According to HSE06@PBE, an ultrathin sheet of HgGeBr5Cl (remark: doubtful) has an ionization energy of 7.61 eV. According to HSE, a sheet of Pb4SSeTe2 (remark: doubtful) has an ionization energy of 4.77 eV. According to GGA-PBEsol, an ultrathin sheet of Ga4Se3S (+1% biaxial strain in its plane) has an ionization energy of 5.91 eV. At the HSE06@PBE level, an ultrathin sheet of Ga4SeS3 (+1.6% uniaxial strain in its plane, at right angles to a shortest lattice vector) (remark: doubtful) shows an ionization energy of 6.58 eV. At the HSE level, an ultrathin sheet of Sn3SSe5 (remark: doubtful) shows an ionization energy of 6.65 eV. According to GGA-PBE, an ultrathin sheet of GeBiSbS4 has an ionization energy of 5.91 eV. At the DFT-LDA level, a sheet of TaNbSe2S2I4 (+0.75% uniaxial strain in its plane, at right angles to a shortest lattice vector) shows an ionization energy of 5.28 eV. According to GGA-PBE, an ultrathin sheet of HfSTe (+0.5% biaxial strain in its plane) (remark: doubtful) has an ionization energy of 4.77 eV.